Computed values

Na2WO4 (sodium tungstate) in Fd-3m, No. 227 by GW (G₀W₀@r2SCAN) => theoretical band gap 7.87 eV